Formula & Symmetry & System & Method & Remark & Result \\
\hline
H at an interstitial site in a-InGaZnO4 & - & H bound to Zn/Ga at 1.69/2.18 Å, q = 0, no O closer to H than the one at 2.23 Å & r²SCAN & a learned potential made the glass & net atomic charge of H from Bader analysis -0.15 e \\
trimolybdenum silicide & No. 223 & H(i) defect, another low-energy site, H coordinated by 3 Mo and 1 Si, 1.75 Å from the closest ideal Si lattice site & r²SCAN & - & partial charge on hydrogen from Bader analysis -0.53 e; Bader atomic volume of hydrogen 3.5 Å³ \\
O vacancy capturing one H in amorphous Ga-Zn-O (Ga:Zn = 1:5) & - & total charge 0, r(H–Ga) = 1.60 Å, r(H–Zn) = 2.14 and 2.25 Å, r_min(H···O) = 2.59 Å & r²SCAN & a learned potential made the glass & net atomic charge of H from Bader analysis -0.44 e \\
zirconium nitride & No. 225 & hydrogen diffusing interstitially, highest saddle point along the three-dimensional migration path, H adjacent to 2 Zr and 2 N & r²SCAN & - & partial charge on hydrogen from Bader analysis -0.44 e; Bader atomic volume of hydrogen 3.8 Å³ \\
interstitial H in a non-crystalline In-Ga-Zn mixed oxide (In:Ga:Zn = 4:1:1 by moles of metal) & - & H bound to Zn/In at 1.99/2.21 Å, q = 0, no O closer to H than the one at 2.35 Å & r²SCAN & a learned potential made the glass & net atomic charge of H from Bader analysis -0.12 e \\
BN & F-43m & interstitial H at the coherent twin boundary on (111), a rotation twin, charge +1 & r²SCAN & - & net atomic charge of H from Bader analysis, lowest-energy site in the fault 0.22 e; dNN(H), lowest-energy fault site 0.996 angstrom; Bader charge on H in the bulk-like region far from the fault 0.25 e; nearest-neighbor distance of H far from the fault 1 angstrom \\
an O vacancy holding one H in amorphous In-Ga-Zn oxide (In:Ga:Zn = 1:3:6) & - & charge 0, with H bonded to Ga at 1.73 Å, Zn at 1.73 Å, and 2.61 Å from the nearest O & r²SCAN & a learned potential made the glass & net atomic charge of H from Bader analysis -0.43 e \\
an O vacancy holding one H in amorphous In-Ga oxide (In:Ga = 1:1) & - & charge 0, with H bonded to In at 1.89 Å, In at 1.99 Å, and 2.59 Å from the nearest O & r²SCAN & a learned potential made the glass & net atomic charge of H from Bader analysis -0.44 e \\
Mo3Al & No. 223 & H bound to the Mo vacancy, hydrogen with 3 Mo and 1 Al in its coordination shell & r²SCAN & - & partial charge on hydrogen from Bader analysis -0.44 e; Bader atomic volume of hydrogen 5.0 Å³ \\
V_OH defect (one H inside an O vacancy) in a-In-Ga-Zn-O with In:Ga:Zn = 2:1:2 & - & charge 0, with H bonded to Zn at 1.64 Å, Ga at 1.66 Å, In at 2.23 Å, and 2.33 Å from the nearest O & r²SCAN & a learned potential made the glass & net atomic charge of H from Bader analysis -0.48 e \\
iridium oxide & No. 136 & H bound to the Ir vacancy, H at a site neighboring 1 O & r²SCAN & - & partial charge on hydrogen from Bader analysis 0.71 e; Bader atomic volume of hydrogen 1.5 Å³ \\
an extra H atom in amorphous Ti35Al15N50 & - & in one cell, at the highest saddle of the easiest endless path, with nearby atoms Ti 1.69, Al 1.88, N 2.06 Å away & r²SCAN & a learned potential made the glass & AIM charge of H -0.52 e; approximate volume change per added H atom 4.8 Å³; maximum host-atom displacement (N atom) 0.31 angstrom \\
Mo & Im-3m & H trapped at a vacancy, H next to 5 Mo & r²SCAN & - & partial charge on hydrogen from Bader analysis -0.40 e; Bader atomic volume of hydrogen 5.2 Å³ \\
ditantalum nitride & No. 162 & H(i) defect, additional low-energy H_i geometry, neighbours Ta ×6 and N ×2, nearest pristine-lattice Ta site at 2.14 Å & r²SCAN & - & partial charge on hydrogen from Bader analysis -0.64 e; Bader atomic volume of hydrogen 4.5 Å³ \\
V_OH defect (one H inside an O vacancy) in a-In-Ga-Zn-O with In:Ga:Zn = 1:1:2 & - & H bound to Ga/Zn at 1.66/1.70 Å, q = 0, no O closer to H than the one at 2.67 Å & r²SCAN & a learned potential made the glass & net atomic charge of H from Bader analysis -0.46 e \\
V2AlC & P63/mmc & H trapped at a vacancy of C, H next to 6 V & r²SCAN & - & partial charge on hydrogen from Bader analysis -0.73 e; Bader atomic volume of hydrogen 4.9 Å³ \\
added hydrogen atom in amorphous TiSi & - & individual cell, minimum-energy site, local environment: Ti at 1.86, 1.89, 1.92, 1.93 Å & r²SCAN & a learned potential made the glass & AIM charge of H -0.68 e; approximate volume change per added H atom 1.6 Å³; maximum host-atom displacement (Ti atom) 0.10 angstrom \\
an O vacancy holding one H in amorphous In-Zn oxide (In:Zn = 2:1) & - & charge 0, with H bonded to Zn at 1.77 Å, In at 2.02 Å, In at 2.14 Å, and 2.35 Å from the nearest O & r²SCAN & a learned potential made the glass & net atomic charge of H from Bader analysis -0.48 e \\
Ru & P63/mmc & interstitial H at the I1 stacking fault on (0001) & r²SCAN & - & net atomic charge of H from Bader analysis, lowest-energy site in the fault -0.22 e; dNN(H), lowest-energy fault site 1.921 angstrom; Bader charge on H in the bulk-like region far from the fault -0.23 e; nearest-neighbor distance of H far from the fault 1.924 angstrom; relaxation volume far from the fault 2.2 Å³ \\
NbAl3 & I4/mmm & H migration by the interstitial mechanism, at the highest saddle for diffusion within the (001) plane, H next to 2 Al and 1 Nb & r²SCAN & - & partial charge on hydrogen from Bader analysis -0.99 e; Bader atomic volume of hydrogen 6.5 Å³ \\
rhodium & No. 225 & one hydrogen atom captured by a single vacancy, H at a site neighboring 3 Rh & r²SCAN & - & partial charge on hydrogen from Bader analysis -0.09 e; Bader atomic volume of hydrogen 3.8 Å³ \\
Ni & Fm-3m & H migration by the interstitial mechanism, ferromagnetic, at the highest saddle for diffusion in three dimensions, H next to 3 Ni & RPBE & - & partial charge on hydrogen from Bader analysis -0.22 e; Bader atomic volume of hydrogen 2.8 Å³; magnetic moment on the H atom 0.01 μ_B; total magnetic moment change ΔM with respect to the pristine host -0.8 μ_B \\
molybdenum mononitride & No. 62 & H bound to the N vacancy, H at a site neighboring 6 Mo & r²SCAN & - & partial charge on hydrogen from Bader analysis -0.48 e; Bader atomic volume of hydrogen 4.6 Å³ \\
silicon carbide & No. 186 & interstitial hydrogen at the (0001) quadruple Shockley stacking fault, (4,4) in Zhdanov notation,, 4H polytype, Zhdanov notation read towards the Si face, charge state +1 & r2SCAN (VASP) & a relaxation didn't converge & Bader partial charge of hydrogen at the most energetically favourable position within or adjacent to the fault 0.0 e; distance from H to its nearest C neighbor at the most energetically favorable site within or next to the fault 1.114 angstrom; Bader charge on H in the bulk-like region far from the fault 0.0 e; distance from H to its nearest C neighbor in the bulk-like region far from the fault 1.114 angstrom \\
silver & No. 225 & one hydrogen atom captured by a single vacancy, H at a site neighboring 5 Ag & r²SCAN & - & partial charge on hydrogen from Bader analysis -0.20 e; Bader atomic volume of hydrogen 4.8 Å³ \\
titanium carbide & No. 225 & hydrogen diffusing interstitially, highest saddle point along the three-dimensional migration path, H adjacent to 4 C and 4 Ti & r²SCAN & - & partial charge on hydrogen from Bader analysis -0.10 e; Bader atomic volume of hydrogen 2.6 Å³ \\
O vacancy capturing one H in amorphous In-Ga-O (In:Ga = 1:5) & - & defect charge 0, Ga–H bond of 1.57 Å, H to nearest O 2.66 Å & r²SCAN & a learned potential made the glass & net atomic charge of H from Bader analysis -0.41 e \\
H interstitial in an amorphous In-Zn mixed oxide (In:Zn = 1:3 by moles of metal) & - & H attached to Zn (1.76 Å) and a second Zn (1.80 Å), 2.29 Å from the closest O, charge state q = 0 & r²SCAN & a learned potential made the glass & net atomic charge of H from Bader analysis -0.21 e \\
interstitial H in amorphous In-Zn oxide (In:Zn = 1:5) & - & charge 0, with H bonded to Zn at 1.81 Å, In at 2.05 Å, and 2.29 Å from the nearest O & r²SCAN & a learned potential made the glass & net atomic charge of H from Bader analysis -0.17 e \\
O vacancy capturing one H in amorphous Ga-Zn-O (Ga:Zn = 5:1) & - & defect charge 0, Ga–H bond of 1.59 Å, H to nearest O 2.53 Å & r²SCAN & a learned potential made the glass & net atomic charge of H from Bader analysis -0.44 e \\
added hydrogen atom in amorphous Ta50N32O18 & - & in one cell, at the highest saddle of the easiest endless path, with nearby atoms Ta 1.75, Ta 1.77, N 1.89 Å away & r²SCAN & a learned potential made the glass & AIM charge of H -0.47 e; approximate volume change per added H atom 1.2 Å³; maximum host-atom displacement (Ta atom) 0.32 angstrom \\
TaN & P-6m2 & H trapped at a vacancy of N, H next to 6 Ta and 2 N & r²SCAN & - & partial charge on hydrogen from Bader analysis -0.60 e; Bader atomic volume of hydrogen 5.4 Å³ \\